Formula; System; Functional; Remark; Theoretical energy gap change of the dopant-free host with an equal number of holes in a homogeneous neutralizing background [eV]; Conductivity effective mass of the undoped host with an equal hole concentration in jellium [m₀]; Bare plasma frequency ω_p of the pristine host at equal hole density in a uniform neutralising background [eV]
Si3Ge (P-4m2) with Al on 3.12% of the Ge sites (3.8×10²⁰ cm⁻³); ordered alloy, periodic array of neutral dopants, at the undoped r2SCAN lattice, no spin-orbit coupling; DFT (r2SCAN); the same calculation in HSE06 missed its lab check; 0.008; 0.324; 1.27